{"formula": "a-InGaZnO4 (cooling rate 3 K/ps)", "case": "O atom (neighbours Ga at 1.82 Å (which has 4 O), Zn at 1.98 Å (5 O), Zn at 2.03 Å (4 O), In at 2.24 Å (6 O); 2.3 Å from the defect) at an O vacancy (charge +2; the missing O was bonded to 2 Ga and 2 Zn; nearest metals Ga at 2.1 Å, Zn at 2.2 Å, Zn at 2.3 Å, Ga at 2.3 Å and In at 3.4 Å), broadening of 1 eV, energy axis shifted so the ZnO peak matches experiment", "xc": "r²SCAN with a full core hole", "remark": "not checked against measurements; a learned potential made the glass", "O K-edge absorption cross section at the 1st of 2 peaks [Mb]": 1.00, "peak absorption cross section at the oxygen K edge (2nd peak out of 2) [Mb]": 0.80}
{"formula": "Co", "sg": "P6_3/mmc", "case": "free-standing (0001) slab, 2.97 nm thick,, 15-atomic-layer-thick film", "xc": "GGA-PBEsol", "relaxed interlayer spacing d_1,2 (layers numbered from the top) [angstrom]": 1.925, "relaxed interlayer spacing d_2,3 (layers numbered from the top) [angstrom]": 2.013, "relaxed interlayer spacing d_3,4 (layers numbered from the top) [angstrom]": 1.968}
{"formula": "one Ag atom on free-standing monolayer h-BN with a four-atom hole (one N and its three neighbours) whose 6 rim atoms each carry one H", "xc": "RPBE on r²SCAN+rVV10 geometries", "remark": "not checked against measurements", "through-plane migration barrier across the sheet from the landing site [eV]": 1.41}
{"formula": "the gas-phase ligand exchange TaF5 + SiH3N(CH3)2 → Ta(N(CH3)2)F4 + SiH3F", "xc": "ωB97M-V//ωB97X-D3(BJ)", "remark": "not checked against measurements", "ΔH_rxn at 298 K [kJ/mol]": -28.0, "Gibbs free energy change for the reaction at 100 °C and 1 bar [kJ/mol]": -27.2, "Gibbs free energy change for the reaction at 200 °C and 1 bar [kJ/mol]": -26.5, "Gibbs free energy change for the reaction at 300 °C and 1 bar [kJ/mol]": -25.8, "Gibbs free energy change for the reaction at 400 °C and 1 bar [kJ/mol]": -24.9}
{"formula": "pristine (100) surface of TiN", "case": "2,2,6,6-tetramethyl-3,5-heptanedione (enol) adsorbed, surface cell area 1.78 nm²", "xc": "r²SCAN+rVV10", "d_min(O_molecule–Ti_surface) [angstrom]": 2.01, "d_min(C_molecule–Ti_surface) [angstrom]": 2.30, "maximum relative elongation of the molecule's C–O bonds on adsorption [%]": 14, "net Bader charge of the adsorbed molecule [e]": -1.24}
{"formula": "clean Mo(110) vs. amorphous Ta2O5 with 4.7 OH/nm²", "case": "initial uptake of MoCl5 after the inhibitor pyridine (100 Pa; a full layer wherever it stays), 10 Pa precursor partial pressure", "xc": "transition-state theory on r²SCAN+rVV10 (no better than guessing on published processes)", "remark": "this method missed its lab check on sticking probabilities; first steps on ideal surfaces, not a film's selectivity; one patch of a glass that a learned potential made; the slab has a lower form; this approach missed its lab check on selectivity; uptake on Mo(110) may be too high; uptake on Ta2O5 may be too high", "log10(R_Mo(110)/R_Ta2O5) for uptake at 250 °C": 0.0, "log10(R_Mo(110)/R_Ta2O5) for uptake at 400 °C": 0.0}
{"formula": "single layer of SnS-type SnSe", "case": "strained by +2% along zigzag and clamped along armchair, atoms relaxed from a polar structure", "xc": "HSE06 on r²SCAN+rVV10 geometries", "remark": "not checked against measurements", "valence band maximum relative to the vacuum above (at 0.78 of the way from Γ to X) [eV]": -4.881, "conduction band minimum relative to the vacuum above (at 0.80 of the way from Γ to X) [eV]": -3.146}
{"formula": "gas-phase electron–BiF2 collision process yielding the BiF⁺ fragment ion, a neutral F atom and 2 free electrons", "xc": "CCSD(T)//ωB97X-D3(BJ)", "remark": "not checked against measurements", "thermochemical reaction threshold ΔE(0 K) [eV]": 12.13}